Calculated properties

Ba2Ga2O5 (space group C2/m, monoclinic); DFT-PBEsol (remark: doubtful); orientationally averaged effective hole mass (harmonic average): 1.272 m_e
BZrN2Cl (space group I-4m2, tetragonal); GLLB-SC; orientationally averaged effective hole mass (harmonic average): 1.392 m_e
HgTeCl (space group P-1, triclinic); mBEEF; orientationally averaged effective hole mass (harmonic average): 0.278 m_e
Mg2Cd2STe3 (space group Cm, monoclinic); DFT-r2SCAN; orientationally averaged effective hole mass (harmonic average): 0.381 m_e
Sr4PbS5 (space group I4/m, tetragonal); BLYP; orientationally averaged effective hole mass (harmonic average): 0.444 m_e
Cs2Hg2Br2I3Cl (space group Pm); GAM (remark: doubtful); orientationally averaged effective hole mass (harmonic average): 1.742 m_e
ordered W0.5Mo0.5Te2 (space group Cmm2, orthorhombic); r2SCAN+rVV10 (remark: doubtful); orientationally averaged effective hole mass (harmonic average): 1.460 m_e
Na4Zn2TiSnS2Se6 (space group Cm, monoclinic); DFT-HSE06 (remark: doubtful); orientationally averaged effective hole mass (harmonic average): 1.008 m_e
In2AlGaSe4 (space group P1, triclinic); HSE12s; orientationally averaged effective hole mass (harmonic average): 0.286 m_e
SrCaTi2O6 (space group I-42m, tetragonal); DFT-PBEsol (remark: doubtful); orientationally averaged effective hole mass (harmonic average): 1.826 m_e
tetragonal bismuth oxychloride, ultrathin sheet, 1 layer; DFT (LDA); orientationally averaged effective hole mass (harmonic average): 0.684 m_e
AsSeCl (space group C2/m, monoclinic); DFT-r2SCAN; orientationally averaged effective hole mass (harmonic average): 0.843 m_e
Sr2AlBiO6 (space group I4/m); DFT-r2SCAN (remark: doubtful); orientationally averaged effective hole mass (harmonic average): 1.288 m_e
HfSn3S5Se3 (space group Pm, monoclinic), ultrathin sheet, 2 layers; rVV10 (remark: doubtful: the gap is so narrow that the bands may be inverted); orientationally averaged effective hole mass (harmonic average): 0.318 m_e
Na2CdSTe (space group P3m1, trigonal); WC; orientationally averaged effective hole mass (harmonic average): 0.297 m_e
MgCu2TiS4 (space group I-4, tetragonal); DFT-PBEsol (remark: doubtful); orientationally averaged effective hole mass (harmonic average): 1.158 m_e
BaTa2Se6 (space group C2/m, monoclinic); optB88-vdW; orientationally averaged effective hole mass (harmonic average): 0.389 m_e
Cs2PdTeSe (space group Pmc2_1, orthorhombic); vdW-DF3-opt1; orientationally averaged effective hole mass (harmonic average): 1.684 m_e
Al4Si4Te3Se (space group Pm, monoclinic); rev-vdW-DF2; orientationally averaged effective hole mass (harmonic average): 0.324 m_e; G_VRH: 21.58 GPa; E_VRH: 53.16 GPa; largest normal-mode wavenumber at the simulation cell's Brillouin-zone center: 474.9 cm-1; energy relative to the composition-weighted average of AlSiTe and AlSiSe in their R-3m forms: 4.414 meV/atom; ν_H: 0.232
Cd2PbGeP4 (space group I-4, tetragonal); DFT-r2SCAN; orientationally averaged effective hole mass (harmonic average): 0.169 m_e; G_VRH: 31.86 GPa; E_VRH: 82.00 GPa; energy relative to the composition-weighted average of CdGeP2 and CdPbP2 in their I-42d forms: 4.949 meV/atom; ν_H: 0.287; aggregate compressional wave velocity V_P: 4.494 km s⁻¹
Cd2MgZn3S6 (space group Pm, monoclinic); DFT-PBEsol; orientationally averaged effective hole mass (harmonic average): 0.457 m_e; energy relative to the composition-weighted average of CdZn2S3 and CdMg2S3 in their R3m forms: 4.616 meV/atom
N2SI2 (space group P2_1/c, monoclinic); MS1; orientationally averaged effective hole mass (harmonic average): 1.286 m_e
AcLaTl2Te4 (space group P2/m, monoclinic); DFT-PBEsol; orientationally averaged effective hole mass (harmonic average): 0.246 m_e; G_VRH: 17.05 GPa; E_VRH: 43.36 GPa; largest normal-mode wavenumber at the simulation cell's Brillouin-zone center: 128.5 cm-1; ν_H: 0.272; aggregate compressional wave velocity V_P: 2.755 km s⁻¹
LiPoO2Br (space group P2_1/m, monoclinic); HSEsol (remark: doubtful); orientationally averaged effective hole mass (harmonic average): 2.417 m_e
Sn2Mo2S5Se3 (space group Cm); r2SCAN+D3(BJ)-ATM (remark: doubtful); orientationally averaged effective hole mass (harmonic average): 1.066 m_e
MgAg2GeS4 (space group I-4, tetragonal); r2SCAN+rVV10 (remark: doubtful); orientationally averaged effective hole mass (harmonic average): 0.811 m_e
In4Al2P3As3 (space group R3, rhombohedral); MS0; orientationally averaged effective hole mass (harmonic average): 0.192 m_e
MnSn2O2Cl2 (space group C2/m, monoclinic); r2SCAN+rVV10 (remark: not the ground state); orientationally averaged effective hole mass (harmonic average): 1.459 m_e; maximum local spin moment: 4.285 μ_B
InMnF3 (space group Ama2); r2SCAN+rVV10 (remark: not the ground state; doubtful: it relaxed to a cell whose proportions differ from the given one's by over 8%); orientationally averaged effective hole mass (harmonic average): 1.234 m_e; maximum local spin moment: 4.260 μ_B
CaAlGaB2O7 (space group R3c, rhombohedral); DFT-r2SCAN (remark: doubtful); orientationally averaged effective hole mass (harmonic average): 6.341 m_e
Mg2Cd2ZnS5 (space group Cm, monoclinic); r2SCAN+SOC (remark: doubtful); orientationally averaged effective hole mass (harmonic average): 0.567 m_e
Bi2SeSCl2 (space group Pmc2_1, orthorhombic); r2SCAN+D3(BJ); orientationally averaged effective hole mass (harmonic average): 2.042 m_e